Task: estimate the PBE0-D3(BJ)//ωB97X-D3(BJ) result for the gas-phase dissociation CoCp(C2H4) → Co(C2H4) + Cp (remark: not checked against measurements; a ground state's spin is unsure).
Answer: 0 K bond dissociation energy 3.94 eV